With MACE-MPA-0 (machine-learned potential), we obtain for MgZn2In2O6 [R3m] (under biaxial strain of +2% in the (11-20) plane) an energy relative to the unstrained cell of 5.508 meV/atom and a mean in-plane stress, positive in tension of 3.336 GPa.

Calculations on ScInS3 [P21/m] (-0.75% uniaxial strain along [010]) with r²SCAN+D3(BJ) yield an energy relative to the unstrained cell of 0.401 meV/atom and a uniaxial stress, positive in tension of -0.611 GPa.

With MACE-MPA-0 (machine-learned potential), we obtain for K3TaSeTe3 [R3m] (+2.4% [1-100] uniaxial strain, lateral dimensions fixed) an energy relative to the unstrained cell of 1.460 meV/atom and a uniaxial stress, positive in tension of 0.476 GPa.

Calculations on ZnCdSn2P2As2 [C2] (+3% axial strain in the [001] direction) with PET-MAD-S 1.6 (machine-learned potential) yield an energy relative to the unstrained cell of 3.658 meV/atom and a uniaxial stress, positive in tension of 1.593 GPa.

With PET-OMat-S (machine-learned potential), we obtain for FeNi4 [Immm] (under biaxial strain of +3% in the (100) plane) an energy relative to the unstrained cell of 22.40 meV/atom and a mean in-plane stress, positive in tension of 10.46 GPa.

With MACE-MPA-0 (machine-learned potential), we obtain for CdZnS2 [P3m1] (+2% biaxial strain in the (0001) plane) an energy relative to the unstrained cell of 5.832 meV/atom and a mean in-plane stress, positive in tension of 1.961 GPa.

With r²SCAN, we obtain for Na2LiRhCl6 [R3] (+1.6% axial strain in the [0001] direction) an energy relative to the unstrained cell of 0.376 meV/atom and a uniaxial stress, positive in tension of 0.320 GPa.

Calculations on Rh2O3(II)-type In2O3 (-0.75% axial strain in the [010] direction) with r²SCAN yield an energy relative to the unstrained cell of 0.463 meV/atom and a uniaxial stress, positive in tension of -1.595 GPa.

Calculations on Sr2CdO3 [Imm2] (under biaxial strain of +0.8% in the (001) plane) with r²SCAN yield an energy relative to the unstrained cell of 1.180 meV/atom and a mean in-plane stress, positive in tension of 1.493 GPa.

Calculations on K2CuIrH6 [P-3m1] (under biaxial strain of -0.5% in the (0001) plane) with MACE-MPA-0+D3(BJ) (machine-learned potential) yield an energy relative to the unstrained cell of 0.132 meV/atom and a mean in-plane stress, positive in tension of -0.328 GPa.

With MACE-MPA-0 (machine-learned potential), we obtain for Ba2Au4ZnGaIn2 [C222] (under biaxial strain of +2% in the (001) plane) an energy relative to the unstrained cell of 3.340 meV/atom and a mean in-plane stress, positive in tension of 1.055 GPa.

With GGA-PBEsol, we obtain for CaF2 [Fm-3m] (+1.5% axial strain in the [110] direction) an energy relative to the unstrained cell of 0.886 meV/atom and a uniaxial stress, positive in tension of 1.422 GPa.

With r²SCAN, we obtain for Al2Se5 [I4/m] (+2% uniaxial strain along [100], other dimensions held) an energy relative to the unstrained cell of 1.650 meV/atom and a uniaxial stress, positive in tension of 1.027 GPa.

Calculations on K4ZnSb2 [R-3m] (under biaxial strain of -2% in the (10-10) plane) with r²SCAN yield an energy relative to the unstrained cell of 3.548 meV/atom and a mean in-plane stress, positive in tension of -0.663 GPa.

Calculations on SrCa3S4 [P4/mmm] (+0.75% axial strain in the [110] direction) with r²SCAN+D3(BJ) yield an energy relative to the unstrained cell of 0.544 meV/atom and a uniaxial stress, positive in tension of 0.958 GPa.

With MACE-MPA-0 (machine-learned potential), we obtain for SrCaCdAsSb [Cmc21] (+2% axial strain in the [100] direction) an energy relative to the unstrained cell of 2.158 meV/atom and a uniaxial stress, positive in tension of 1.162 GPa.